DFT results

clean TiN(100), surface Ti atom (bonded to 5 N, and to O of the adsorbate; 0.1 Å above the adsorbate-free surface's top heavy atom; one of 2 alike) beside intact adsorbed O3, coverage = 0.86/nm2; r²SCAN+rVV10 (remark: at best metastable, as a reacted form is lower); shortest bond length Ti-N: 2.13 Å; longest bond length Ti-N: 2.24 Å; bond length Ti-O (to the adsorbate): 1.88 Å